According to HSE06 + spin-orbit coupling, the InAs0.75Sb0.25/AlAs0.4375Sb0.5625 heterojunction, strained to InAs (001) has an electron barrier from InAs0.75Sb0.25 into AlAs0.4375Sb0.5625 of 1.012 eV, a hole barrier from InAs0.75Sb0.25 into AlAs0.4375Sb0.5625 of 0.261 eV, a calculated band gap Eg of InAs0.75Sb0.25 of 0.063 eV and a calculated band gap Eg of AlAs0.4375Sb0.5625 of 1.336 eV.